{"formula": "gaseous Mo(CO)3(NH3)", "case": "name: amminetricarbonylmolybdenum", "xc": "ωB97X-D3(BJ)", "maximum C–Mo–N valence angle [deg]": 168}
{"formula": "gaseous Mo(CO)4(NMe3)", "case": "name: tetracarbonyl(trimethylamine)molybdenum", "xc": "ωB97X-D3(BJ)", "maximum C–Mo–N valence angle [deg]": 167}